{"formula": "the reaction MoBr2* + H* → MoBr* + HBr* on Mo(321)", "xc": "harmonic transition-state theory on rev-vdW-DF2", "remark": "this method missed its lab check on barriers; the path may rise further; only an estimate, as no saddle converged", "log₁₀(k_1/s⁻¹), forward step, per site with θ = 1 for each adsorbed reactant, T = 200 °C": -18.3, "log₁₀(k_1/s⁻¹), forward step, per site with θ = 1 for each adsorbed reactant, T = 300 °C": -12.4, "log₁₀(k_1/s⁻¹), forward step, per site with θ = 1 for each adsorbed reactant, T = 400 °C": -8.2, "log10 of the reverse rate coefficient in s⁻¹ per surface site at 300 °C, for unit coverages of the reacting species": 8.4}
{"formula": "C-type scandium sesquioxide", "case": "C_{Sc}, Wyckoff position 24d, 6-fold coordinated by O, mean distance 2.12 Å, chemical potentials at the lowest formation energy: Δμ(C) = 0 eV, Δμ(Sc) = -6.58 eV (referenced to the elements)", "xc": "r²SCAN with HSE06 band edges", "remark": "not checked against measurements", "charge-state +1 formation energy (E_F at the VB maximum) [eV]": -0.38, "charge-state 0 formation energy (E_F at the VB maximum) [eV]": 4.16, "charge-state -1 formation energy (E_F at the VB maximum) [eV]": 7.74, "formation energy (E_F = E_g/2) [eV]": 2.47}
{"formula": "Ir_6 adsorbed on F-covered α-cristobalite SiO2(101) (4.9 F/nm²)", "case": "most favorable adsorption geometry found, cluster unreacted with the surface", "xc": "GGA-PBEsol", "remark": "the same calculation in r2SCAN+rVV10 missed its lab check; an atom lies within the surface; includes the cost of raising sunken adatoms to the surface; rests on an intact structure that is metastable against reacting with the surface", "E_b = [n E_adatom/slab − E_cluster/slab − (n − 1) E_slab]/n [eV]": 3.29, "E_detach (one atom to an isolated adatom) [eV]": 4.24}
{"formula": "the gas-phase reaction SiH3(nPr) → SiH3 + nPr", "xc": "a collision-limit estimate on r²SCAN-D4//PBE0-D3(BJ)", "remark": "not checked against measurements", "upper-bound log10 k(p→∞) at 200 °C, with k in s⁻¹": -16.4, "upper-bound log10 k(p→∞) at 300 °C, with k in s⁻¹": -10.2, "upper-bound log10 k(p→∞) at 400 °C, with k in s⁻¹": -5.9}
{"formula": "bond scission of adsorbed AlHI2 that gives AlHI* and I* on copper (111)", "xc": "RPBE//rev-vdW-DF2", "forward activation barrier from the adsorbed reactant [eV]": 0.09, "transition-state energy referenced to the vapor-phase reactant [eV]": -0.83}
{"formula": "gas-phase dissociation AlH2(NEtMe2) → AlH(NEtMe2) + H", "xc": "B2GP-PLYP-D3(BJ)//ωB97X-D3(BJ)", "remark": "not checked against measurements", "BDE at 0 K [eV]": 2.48}
{"formula": "Al-doped m-HfO2 (P21/c, 6.25% cation substitution, charge-compensating vacancies at 1.56% of O sites, dopants sequentially filling neighboring cation planes normal to the polar-phase b axis)", "case": "relaxed lattice, Hf30Al2O63 simulation cell", "xc": "r²SCAN+rVV10", "volumetric mass density [g/cc]": 9.768, "effective frequency of the polar phonons [1/cm]": 338}
{"formula": "Cl on O's site in amorphous In-Zn oxide (In:Zn = 2:1)", "xc": "HSE06 (relaxed in HSE06)", "remark": "a learned potential made the glass; not checked against measurements; some sites trap no further electrons; some of its traps are shallow in r2SCAN, and may ionise in a larger cell", "site-to-site variation (standard deviation) of the +1/-1 defect level [eV]": 0.43}
{"formula": "Rh atom adsorbed on free-standing graphene containing a divacancy with 4 N-for-C substitutions around its edge", "case": "at its final position after adsorption", "xc": "r²SCAN+rVV10", "Bader effective charge of Rh, positive for electron loss [e]": 0.78, "r_min(Rh–N) [Å]": 1.94}
{"formula": "gas-phase reaction SnMe3(NiPr2) → SnHMe3 + iPrN=CMe2", "xc": "transition-state theory on PBE0-D3(BJ)", "remark": "not checked against measurements", "common logarithm of the unimolecular rate coefficient in the high-pressure limit (s⁻¹), 200 °C": -12.4, "common logarithm of the unimolecular rate coefficient in the high-pressure limit (s⁻¹), 300 °C": -7.9, "common logarithm of the unimolecular rate coefficient in the high-pressure limit (s⁻¹), 400 °C": -4.7}
{"formula": "the aqueous cleavage of the Ga-O bond of Ga(OH)2(H2O)-OSn(OH)3 (a cluster model of an oxide of In, Ga, Zn or Sn, such as IGZO or ITO) by oxalic acid", "case": "3 further explicit waters, etchant at 1 mol/L, a path on which the metal first binds the new group", "xc": "PBE0-D3(BJ)/SMD//B3LYP-D4", "remark": "this method missed its lab check; the change with temperature is unreliable; the metal has fewer neighbors than in many solids, so may react far more easily than its film; the metal may hold too few waters; ωB97M-V's barriers on metals are below measured ones; forms with a further bridge, which can be much lower, were left out", "per-bond log10 TST rate (rate in s⁻¹) for 1 M etchant at T = 80 °C": 4.5}
{"formula": "rutile GeO2", "sg": "P42/mnm", "case": "As on O's site", "xc": "HSE", "shortest As–Ge bond length, q = 0 [Å]": 2.18, "distance of the As atom from the lattice site, charge 0 [Å]": 0.41, "shortest As–Ge bond length, q = -1 [Å]": 2.18, "distance of the As atom from the lattice site, charge -1 [Å]": 0.65}
{"formula": "bare Co(0001) surface", "case": "Ga atom (in CH3Ga; bonded to C, and to 3 Co of the surface) of reacted GaMe3 (split into CH3Ga (on Co) and 2 × CH3 (on Co)), θ = 1.19 nm⁻²", "xc": "r²SCAN ΔSCF on r²SCAN+rVV10 geometries", "remark": "not checked against measurements; other products may be lower", "core-level Ga 2p3/2 binding-energy shift (relative to Ga bonded to 3 C in gaseous GaMe3, after adding the adsorbate-free surface's work function) [eV]": -1.77, "initial-state part of the Ga 2p3/2 shift (relative to Ga bonded to 3 C in gaseous GaMe3, after adding the adsorbate-free surface's work function) [eV]": 1.63, "final-state (screening) part of the Ga 2p3/2 shift (relative to Ga bonded to 3 C in gaseous GaMe3, after adding the adsorbate-free surface's work function) [eV]": -3.40}
{"formula": "SiBrCl3(ads) → SiBrCl2(ads) + Cl(ads) on Si-terminated TaSi2(10-12)", "xc": "harmonic transition-state theory on optB88-vdW//rev-vdW-DF2", "remark": "the same calculation in rev-vdW-DF2 missed its lab check on barriers", "log10(k_1/s⁻¹), forward step, T = 200 °C": 7.0, "log10(k_1/s⁻¹), forward step, T = 300 °C": 7.9, "log10(k_1/s⁻¹), forward step, T = 400 °C": 8.6, "log10 of the reverse rate coefficient in s⁻¹ per surface site at 300 °C, for unit coverages of the reacting species": -1.2, "base-10 logarithm of the reactive sticking coefficient at 300 °C": -4.1}
{"formula": "V3CAs", "sg": "Cmcm", "case": "relaxed using the r2SCAN functional, a the shortest axis and b the longest", "xc": "r²SCAN + Boltzmann transport with a constant relaxation time", "remark": "this method missed its lab check on Hall coefficients for a constant mean free path", "ordinary low-field Hall coefficient R_H for B ∥ a at 295 K (negative for electrons) [×10⁻¹⁰ m³/C]": -2.46, "ordinary R_H (B ∥ b, B → 0, 295 K) [×10⁻¹⁰ m³/C]": -0.522, "295 K low-field ordinary Hall coefficient (B along c, electrons negative, holes positive) [×10⁻¹⁰ m³/C]": -3.13, "orientationally averaged weak-field ordinary Hall coefficient at 295 K [×10⁻¹⁰ m³/C]": -2.04}
{"formula": "single Sb atom adsorbed on Ru(0001)", "xc": "transition-state theory on RPBE with r²SCAN+rVV10's prefactor", "remark": "the same calculation in r2SCAN+rVV10 missed its lab check on barriers; only a scale, as the barrier is under 3 kT", "Γ_hop per path in the easiest direction at 400 °C [s⁻¹]": 1.5e+11}
{"formula": "gas-phase ion-pair formation e⁻ + GeH2(tBu) → GeH(tBu)⁺ + H⁻ + e⁻", "xc": "r²SCAN-D4//ωB97X-D3(BJ)", "remark": "not checked against measurements", "thermochemical reaction threshold ΔE(0 K) [eV]": 9.47}
{"formula": "the second transition state in the aqueous cleavage of the Si-O bond of Si(CH3)(OH)2-OSi(OH)3 (a cluster model of a low-k organosilicate) by OH⁻", "case": "3 further explicit waters, etchant at 1 mol/L, associative path; at this point: Si-O breaks", "xc": "B3LYP-D4/C-PCM", "Si–O distance to the leaving group [Å]": 2.255, "imaginary frequency magnitude [1/cm]": 135}
{"formula": "Si-O bond breaking by HF(aq) plus H3O⁺(aq) in SiO2 modeled as a SiF3-OSiH3 cluster", "case": "explicit solvation by 3 extra waters, 1 molar etchant in preassociated form, associative channel", "xc": "DLPNO-CCSD(T)/CBS//B3LYP-D4 plus ωB97M-V/SMD solvation", "remark": "this method missed its lab check", "ΔG‡ at 25 °C (maximum rise in G from the reactants or any prior minimum) [kJ mol⁻¹]": 46.7, "decadic logarithm of the Eyring–Polanyi rate per bond in s⁻¹ at 25 °C with the pre-formed etchant complex at 1 mol dm⁻³": 4.6}
{"formula": "reaction TiCpCl* → Ti(Cp)* + Cl* on Si-terminated C49-TiSi2(021) (axes a < c < b)", "xc": "rev-vdW-DF2", "remark": "this method puts whole depositions too far uphill; the surface itself rearranges", "reaction energy E_rxn, non-interacting separate adsorbates [eV]": -0.25}
{"formula": "hydrogen interstitial defect in amorphous In-Ga-Zn oxide of metal composition In:Ga:Zn = 1:1:2", "case": "realization no. 2 of the 162-atom cell, electron chemical potential at the CBM, atomic reference ½H2", "xc": "HSE", "remark": "a learned potential made the glass; not checked against measurements", "min. E_f over sites (charge state +1) [eV]": -0.76, "energy of formation at the most favourable site (charge -1, only the hydride included at -1) [eV]": 0.29}
{"formula": "monoclinic hafnium(IV) oxide", "case": "B_{i}, charge +2, spin 1/2, about C1 symmetry, nucleus: O with 4 Hf at 2.08 to 2.27 Å, 2.43 Å from the atom with the most spin", "xc": "HSE", "remark": "this charge is never the stable one", "¹⁷O hyperfine coupling (A_xx + A_yy + A_zz)/3 [MHz]": -35.2, "¹⁷O axial hyperfine parameter b with A∥ = a + 2b [MHz]": -7.45, "¹⁷O quadrupole coupling constant [MHz]": -1.32, "η_Q": 0.58, "net unpaired spin inside the atomic Voronoi polyhedron [electrons]": 0.061, "local s-channel spin population (PAW-sphere projection) [electrons]": 0.004}
{"formula": "wurtzite AlN co-doped with Ca (16.7% of cation sites) and Hf (16.7% of cation sites)", "case": "film orientation (0001), -2% biaxial strain, Al32Ca8Hf8N48 simulation cell, one quasi-random structure", "xc": "r²SCAN", "remark": "the same calculation in r2SCAN+rVV10 missed its lab check", "k_t^2 [%]": 5.0}
{"formula": "copper dialuminide", "sg": "I4/mcm", "case": "sulfur trapped by the aluminum vacancy", "xc": "PBEsol on rescaled r²SCAN geometries", "remark": "not checked against measurements", "log₁₀(N_vac/N_host) for a trapped S fraction of 0.5 at T = 100 °C": -21.4, "log₁₀(N_vac/N_host) for a trapped S fraction of 0.5 at T = 400 °C": -12.4, "log₁₀(N_vac/N_host) for a trapped S fraction of 0.5 at T = 800 °C": -8.2}
{"formula": "Si0.5Ge0.5(100)-(2×1), with one F on each dimer atom", "case": "etch step (*Ge)SiF3 + *Ge-F → *Ge + *Ge + SiF4(g) (SiF4 leaving, with a neighbour's F; once the site has reacted with 2 F2), one Si at the site coordinated before the step to F at 1.56, 1.59 and 1.59 Å and Ge at 2.36 Å, 1.22 nm² simulation cell", "xc": "r²SCAN+rVV10", "remark": "this method missed its lab check on desorption; one random arrangement of the alloy", "ΔE_rxn including desorption of the products [eV]": -0.21, "E_des(product) [eV]": 0.51}
{"formula": "P solute at the fcc Ir Σ5 (001) twist boundary", "case": "number of solute atoms per unit GB area = 1.35 nm⁻²", "xc": "RPBE", "remark": "the same calculation in r2SCAN missed its lab check", "minimum segregation energy over all sites, relative to the most stable bulk Ir site (negative if bound) [eV]": -1.45}
{"formula": "near-interfacial O_i defect in an a-SiO2/a-InGaZnO4 stack", "case": "1.1 Å inside a-InGaZnO4 from interface 2, coordinated by 3 In (q = +2) or by 1 Ga and 2 Zn (q = -2)", "xc": "HISS", "remark": "one site in one model; a metastable level in HSE06; not converged with the cell's size; the same calculation in HSE06 missed its lab check", "ε(-1/-2) − E_VBM, a-InGaZnO4 [eV]": 2.22}
{"formula": "amorphous indium gallium zinc oxide with an atomic ratio of In:Ga:Zn = 1:3:6", "case": "O atom (bonded to 2 Ga and 1 Zn; to 2 Ga and 2 Zn without the defect; 2.81 Å from the defect) at an O vacancy holding two H (charge +2; as one H on metal and a hydroxyl; the missing O was bonded to 1 In, 1 Ga and 1 Zn; nearest metals Ga at 2.1 Å, Zn at 2.5 Å, In at 2.7 Å, Zn at 3.3 Å and Ga at 3.5 Å)", "xc": "LAK on r²SCAN geometries", "remark": "such values missed their lab check; a learned potential made the glass", "C_Q (e²qQ/h) of ¹⁷O [MHz]": 3.39}
{"formula": "H-terminated Si(110) (one H per surface Si atom)", "case": "etch step (*Si)(*SiH)2SiH + HF(g) + H2O(g) → (*SiH)2SiHF + *SiH + H2O(g) (HF breaking the Si-Si back bond, with H2O as the proton's relay), cell area 1.25 nm²", "xc": "r²SCAN+rVV10", "Δμ_⊥ per cell (outward positive, post-step minus pre-step surface, any gas product gone) [e Å]": -0.08}
{"formula": "the gas-phase dissociation GaEt2Cl⁻ → GaEt2⁻ + Cl", "xc": "ωB97M-V//ωB97X-D3(BJ)", "remark": "not checked against measurements", "energy change on dissociation at 0 K [eV]": 4.15}
{"formula": "amorphous indium gallium zinc oxide with an atomic ratio of In:Ga:Zn = 4:1:1", "case": "O atom (bonded to 2 In and 1 Ga; to 3 In and 1 Ga without the defect; 3.63 Å from the defect) at an O vacancy holding two H (charge 0; as two H on metals; the missing O was bonded to 3 In and 1 Ga; nearest metals In at 2.2 Å, In at 2.2 Å, In at 2.2 Å, Ga at 2.3 Å and In at 3.1 Å)", "xc": "r²SCAN", "remark": "such values missed their lab check; a learned potential made the glass", "C_Q (e²qQ/h) of ¹⁷O [MHz]": 2.90, "asymmetry parameter η of the electric field gradient tensor": 0.59}
{"formula": "alpha-AlF3 (01-12) slab with one surplus AlF3 formula unit on the surface", "case": "reaction Al* + 3 F* + HCl(g) → AlF2Cl(g) + HF(g) at the added Al atom (originally bonded to 5 F), 1.92 nm² supercell", "xc": "ωB97M-V//r²SCAN+rVV10", "remark": "r2SCAN+rVV10 missed its lab check on which materials etch", "total reaction energy per atom removed [eV]": 3.53}